DFT results

PET-OMAD-S (machine-learned potential) predicts that CsZnAs (space group P4/nmm) has a G_VRH of 19.99 GPa, a VRH Young's modulus of 47.65 GPa, a single-crystal elastic constant C11 of 55.70 GPa, a single-crystal elastic constant C12 of 13.97 GPa, a single-crystal elastic constant C13 of 16.49 GPa and a single-crystal elastic constant C33 of 32.56 GPa.